Simulation summary

We ran DFT-r2SCAN on AgSO3 (silver dithionate) [P21/c] and found that its electron polaron mass is 5.8 m_e.
We ran r²SCAN with HSE06 band edges on Cs(Na) in Cs1 Na1 O3 Ti1 [Cmcm] (growth conditions most conducive to defect formation) and found that its formation energy with Fermi level at valence band top (charge +1) is 0.66 eV.
We ran DFT-r2SCAN on B2 Ni3 Rh2 [C2/m] and found that its elastic constant (C46) is 2.3 GPa.
We ran DFT-r2SCAN on Al1 V2 W1 [P4/mmm] and found that its energy above hull is 59 meV/atom.
We ran r²SCAN+SOC on Cr1 Hf2 Ir1 [P4/mmm] and found that its orbital moments (spins along c, Hf) is -0.037 μB, its orbital moments (spins along c, Ir) is 0.015 μB and its orbital moments (spins along a, Hf) is -0.023 μB.
When CeYPt2 [Amm2] is calculated with DFT-r2SCAN, the mean Bader basin volume (Ce) is 19.9 Å³, the mean Bader basin volume (Y) is 15.3 Å³ and the mean Bader basin volume (Pt) is 28.3 Å³.
When Pd1 Pt3 Sb2 [C2/m] is calculated with DFT-r2SCAN, the field gradient's asymmetry (Pd) is 0.40.
We ran DFT-r2SCAN on Pd1 Pt1 Sn1 Sr1 [R3m] and found that its field gradient Vzz (Pt) is 24.3 ×10²¹ V/m² and its field gradient's asymmetry (Pt) is 0.00.
We ran r²SCAN+rVV10 on a tetragonal AlInP2(100) [zincblende (110)]/orthorhombic Sr2In2O5(100) junction and found that its work of separation is 2.04 J/m² and its interface dipole is 3.21 eV.
We ran r²SCAN+SOC on LaGdO2I2 [P4mm] and found that its magnetic anisotropy constant is 0.19 MJ/m³ and its magnetic anisotropy energy is 0.18 meV per magnetic atom.
We ran GW (G₀W₀@r²SCAN) on Cu2ZnSiSe4 (copper zinc silicon selenide) [I-4] and found that its calculated least direct gap is 1.96 eV, its calculated band gap with spin-orbit coupling is 1.93 eV and its calculated least direct gap with spin-orbit coupling is 1.93 eV. Measurements on Cu2ZnSiSe4 (wurtz-stannite, Pmn21) find a smallest direct gap of 2.35 eV (300 K) and a band gap of 2.2 eV (300 K, indirect).
We ran r²SCAN+SOC on Fe1 Ni3 [C2/m] and found that its orbital moments (spins along [−0.91 0 1], Fe) is 0.055 μB and its orbital moments (spins along b, Fe) is 0.051 μB.
When mobile holes (h⁺) in Péligot's salt (potassium chlorochromate) is calculated with HSE06+SOC (remark: The holes are so heavy that they may hop rather than move in bands, which the calculation assumes), the Seebeck coefficient at 900 K (doping 1e+18 per cm³) is 878 μV/K, the Seebeck coefficient at 900 K (doping 1e+19 per cm³) is 680 μV/K, the Seebeck coefficient at 900 K (doping 1e+20 per cm³) is 481 μV/K and the Seebeck coefficient at 900 K (doping 1e+21 per cm³) is 282 μV/K.
We ran r²SCAN+SOC on Fe1 Si1 Ti1 [Pnma] and found that its orbital moments (spins along b, Ti) is -0.017 μB, its orbital moments (spins along b, Fe) is 0.055 μB, its orbital moments (spins along a, Ti) is -0.014 μB and its orbital moments (spins along a, Fe) is 0.050 μB.
We ran DFT-r2SCAN on LaPdIrO6 [P-31c] and found that its quadrupole coupling size (Ir) is 543 MHz and its highest NQR line (Ir) is 271 MHz.
When B2 Ir1 Ni3 [C2/m] is calculated with DFT-r2SCAN, the field gradient Vzz (Ir) is 16.6 ×10²¹ V/m², the field gradient's asymmetry (Ir) is 0.76, the quadrupole coupling size (Ir) is 327 MHz and the highest NQR line (Ir) is 179 MHz.
We ran GW (G₀W₀@r²SCAN) on SrCaAg2P2 [P-3m1] and found that its calculated least direct gap is 0.97 eV, its calculated band gap with spin-orbit coupling is 0.95 eV and its calculated least direct gap with spin-orbit coupling is 0.95 eV.
We ran DFT-r2SCAN on N2 S1 Th2 [P-3m1] and found that its hole polaron mass is 1.5 m_e.
When Au2 In4 Sr1 [Cmmm] is calculated with DFT-r2SCAN, the field gradient Vzz (Au) is -20.2 ×10²¹ V/m² and the field gradient's asymmetry (Au) is 0.04.
When Ba4 Ca1 O12 Sn3 [Im-3m] is calculated with DFT-HSE06, the sizes of the largest moments within atomic spheres (O) is 0.27 μB.
When Ge1 Hf1 Ti2 [Cmcm] is calculated with DFT-r2SCAN, the energy above hull is 4 meV/atom.
When wurtzite ZnO [P63mc] (on the r2SCAN structure) is calculated with G₀W₀@r²SCAN, the calculated least direct gap is 3.14 eV. Experimentally, it has a band gap of 3.2 eV (300 K).
When H(i) in Ba1 F10 Ti2 [C2/c] is calculated with r²SCAN with HSE06 band edges, the transition level below conduction band (+1/0) is 0.93 eV.
When MnP2O7 [P-1] is calculated with r²SCAN+SOC, the orbital moments (spins along [−0.14 1 −0.35], Mn) is -0.017 μB and the orbital moments (spins along [1 0.10 0.03], Mn) is -0.017 μB.
When interstitial Cl in amorphous Zr2Al2O7 (mean over sites) is calculated with DFT-HSE06 (remark: this method missed its lab check; a learned potential made the glass; only 2 of 6 sites gave a value), the vertical level above valence band (charge 0 to +1) is -0.23 eV and the vertical level below conduction band (charge 0 to +1) is 5.72 eV.
We ran r²SCAN+SOC on Ni4Cu2Zn [C2/m] and found that its magnetic anisotropy constant is 0.19 MJ/m³, its magnetic anisotropy energy is 0.023 meV per magnetic atom, its magnetic anisotropy field is 2.2 T, its magnetic hardness parameter is 2.21 and its bound on the energy product is 10 kJ/m³.
We ran DFT-r2SCAN on Fe1 Ni1 Si1 [Pnma] and found that its best other order less best altermagnet is -2.6 meV per magnetic atom.
We ran r²SCAN+SOC on Au1 Fe4 Zr5 [P4/mmm] and found that its magnetic anisotropy constant is 0.61 MJ/m³ and its magnetic anisotropy energy is 0.17 meV per magnetic atom.
We ran HSE06+SOC on mobile electrons in Cl2 La3 Si3 [C2/m] and found that its Seebeck coefficient at 300 K (doping 1e+18 per cm³) is -2 μV/K, its Seebeck coefficient at 300 K (doping 1e+19 per cm³) is -2 μV/K and its Seebeck coefficient at 300 K (doping 1e+20 per cm³) is -2 μV/K.
When Ag2 Ge1 Sr8 [Cm] is calculated with DFT-r2SCAN, the plasma frequency is 0.69 eV, the rms Fermi velocity is 1.35 ×10⁵ m/s, the resistivity times mean free path is 155 ×10⁻¹⁶ Ω m², the lowest plasma frequency is 0.54 eV, the highest plasma frequency is 0.84 eV and the resistivity times mean free path along best axis is 114 ×10⁻¹⁶ Ω m².
When mobile holes (h⁺) in Sr2SnO4 (strontium orthostannate) [P42/ncm] is calculated with r²SCAN+SOC (remark: The holes are so heavy that they may hop rather than move in bands, which the calculation assumes), the highest power factor over relaxation time (900 K) is 15 ×10¹⁰ W/(m K² s).
We ran r²SCAN+rVV10 on ordered Hg0.5Cd0.5I2 [P-4m2] and found that its field gradient Vzz (Hg) is -3.51 ×10²¹ V/m², its field gradient's asymmetry (Hg) is 0.00, its quadrupole coupling size (Hg) is 32.9 MHz and its highest NQR line (Hg) is 16.4 MHz.